Simulation summary

| formula | space group | theory | remark | E_form [eV per atom] |
|---|---|---|---|---|
| BaGa2O4 | Pnma | SevenNet-0 (machine-learned potential) | - | -2.0 |
| Fe4IrNiSi2 | P-4m2, tetragonal | PET-OMat-S (machine-learned potential) | - | -0.3 |
| Mo2FePt9 | P4/mmm | DFT (r2SCAN) | - | -0.2 |
| Pb3GeO5 | P-43m, cubic | MACE-MPA-0 (machine-learned potential) | - | -1.4 |
| Pd6Ag2B | Fm-3m, cubic | hybrid DFT (HSE06) | doubtful: it includes the strain energy of another functional's geometry | -0.3 |
| BaTl2MoWO8 | R3m, rhombohedral | DFT-PBEsol | - | -2.1 |
| Cs3RbOBr2 | Immm, orthorhombic | hybrid DFT (HSE06) | - | -1.5 |
| Zr2BiN | P6_3/mmc, hexagonal | DFT (LDA) | doubtful: it includes the strain energy of another functional's geometry | -1.2 |
| SrMgO4 | C2, monoclinic | MACE-MPA-0 (machine-learned potential) | - | -1.8 |
| HfVS4 | P-3m1, trigonal | DFT (LDA) | - | -1.3 |
| SrAuO2 | C2/m, monoclinic | hybrid DFT (HSE06) | - | -1.5 |
| WTaCo8Al2 | P3m1 | hybrid DFT (HSE06) | doubtful: it includes the strain energy of another functional's geometry | 0.0 |
| Na2La2SbCl5 | I4/mmm, tetragonal | r²SCAN+D3(BJ) | - | -2.0 |
| Mo5Ge | Cmmm | DFT-PBEsol | - | 0.0 |
| Pb3SSeTe | P3m1, trigonal | DFT-PBEsol | - | -0.5 |
| BaSnZr2O6 | Amm2, orthorhombic | WC | - | -3.0 |
| CaCuO2 | Cmmm | DFT (r2SCAN) | - | -1.9 |
| Ag4Pb | R-3m, rhombohedral | BEEF-vdW | - | 0.1 |
| InAl2N2Sb | P3m1, trigonal | PET-OMAD-S (machine-learned potential) | - | -0.2 |
| SrB2S4 | Cccm, orthorhombic | DFT-PBEsol | - | -1.0 |
| CoWP2 | P6_3/mmc, hexagonal | PET-OMat-S (machine-learned potential) | - | -0.5 |
| Mn3Pt4Ni | Cmmm | MACE-MPA-0 (machine-learned potential) | - | -0.4 |
| Y4CuZnGa2 | R-3m | PET-OMat-S (machine-learned potential) | - | -0.5 |
| SrCuSb | P4/nmm, tetragonal | MS-B86bl | - | -0.6 |
| CsY2TlSe4 | P-6m2, hexagonal | WC | - | -1.7 |
| TaNiGa | F-43m, cubic | DFT-PBEsol | - | -0.4 |
| Cr2W5 | C2/m, monoclinic | MACE-MPA-0 (machine-learned potential) | - | 0.1 |
| Mo2IrAg2Pt3 | Pmm2 | vdW-DF-C09 | doubtful: it includes the strain energy of another functional's geometry | 0.0 |
| Cs4MgCdPb2 | C2/m, monoclinic | DFT (r2SCAN) | - | -0.3 |
| CrVAl | I4mm, tetragonal | TM | doubtful: it includes the strain energy of another functional's geometry | -0.2 |
| HgCu5 | P4/mmm, tetragonal | DFT-PBEsol | - | 0.1 |
| LiCdI3 | C2/m, monoclinic | rev-vdW-DF2 | - | -1.1 |